Simulation summary

[PBEsol] orthorhombic InGa3N4 (space group Amm2, no. 38) (remark: without LO-TO splitting): highest phonon wavenumber at q = 0 (without LO–TO splitting) = 668 cm⁻¹